{"compound": "Pd2CuGa", "space_group": "P4/mmm", "method": "PBEsol+SOC", "density of states within about 0.2 eV of the Fermi level [states/eV per atom]": 0.190, "mean Fermi velocity [10⁵ m/s]": 6.134}